Simulation summary

NbNiP2 (Pnma, orthorhombic); r2SCAN meta-GGA; absolute value of the nuclear quadrupole coupling constant of nickel 10.5 MHz; highest NQR transition frequency for Ni 5.63 MHz